At the r2SCAN level, Zr2Hf4RbN7 (R-3m, No. 166) shows a density of 9.91 g/cm3, a ΔE vs. competing phases of 36 meV per atom, a cohesive energy Ec of 6.83 eV/atom and a DOS at the Fermi level of 0.23 per eV per atom. According to r2SCAN+rVV10, BaPb3 (Pm-3m) (no spin) has a density of 9.66 g/cm3, a cohesive energy Ec of 3.34 eV/atom and a DOS at the Fermi level of 0.207 per eV per atom. Experiment gives BaPb3 (Mg3In type, R-3m) a density of 9.62 g/cm³ (single crystal, X-ray density, single-crystal X-ray diffraction).